Simulation summary

[r²SCAN] Zr4InC2Bi [P-6m2]: L* = 78, CIELAB a* (+ red, − green) = -6, CIELAB b* = 13, CIELAB chroma C* = 14
[r²SCAN] AlPt2Zr2 [No. 127]: L* = 78, CIELAB a* (+ red, − green) = 1, CIELAB b* = 1, CIELAB chroma C* = 1
[r²SCAN] Co2Ti3 [No. 123]: L* = 75, CIELAB a* (+ red, − green) = 1, CIELAB b* = -4, CIELAB chroma C* = 4
[r²SCAN] ZrScLa2O [No. 123]: L* = 80, CIELAB a* (+ red, − green) = 3, CIELAB b* = 0.00, CIELAB chroma C* = 3
[r²SCAN] Zn2TiZr [No. 123]: L* = 78, CIELAB a* (+ red, − green) = 3, CIELAB b* = 2, CIELAB chroma C* = 3
[r²SCAN] Ni16Ti6Si7 [No. 225]: L* = 79, CIELAB a* (+ red, − green) = 1, CIELAB b* = 3, CIELAB chroma C* = 3
[r²SCAN] Al3Ga3Ti2 [No. 47]: L* = 75, CIELAB a* (+ red, − green) = -4, CIELAB b* = -1, CIELAB chroma C* = 4
[r²SCAN] Au3Ba2P [No. 25]: L* = 67, CIELAB a* (+ red, − green) = -2, CIELAB b* = -6, CIELAB chroma C* = 7
[r²SCAN] PbPdCa [No. 189]: L* = 82, CIELAB a* (+ red, − green) = -6, CIELAB b* = 9, CIELAB chroma C* = 11
[r²SCAN] ZnAg2La6 [No. 164]: L* = 85, CIELAB a* (+ red, − green) = -3, CIELAB b* = 6, CIELAB chroma C* = 6
[r²SCAN] VTi2Mg [No. 123]: L* = 77, CIELAB a* (+ red, − green) = 1, CIELAB b* = -2, CIELAB chroma C* = 2
[r²SCAN] HfCo2Zn [P4/mmm]: L* = 78, CIELAB a* (+ red, − green) = 0.00, CIELAB b* = 4, CIELAB chroma C* = 4
[r²SCAN] ZnZr2C [No. 166]: L* = 69, CIELAB a* (+ red, − green) = 9, CIELAB b* = -8, CIELAB chroma C* = 12
[r²SCAN] BiPd12Ca3 [No. 123]: L* = 79, CIELAB a* (+ red, − green) = 0.00, CIELAB b* = 4, CIELAB chroma C* = 4
[r²SCAN] In2Au3Ag2 [No. 12]: L* = 92, CIELAB a* (+ red, − green) = -2, CIELAB b* = 4, CIELAB chroma C* = 4
[r²SCAN] AuZrHf [No. 107]: L* = 78, CIELAB a* (+ red, − green) = 1, CIELAB b* = -1, CIELAB chroma C* = 2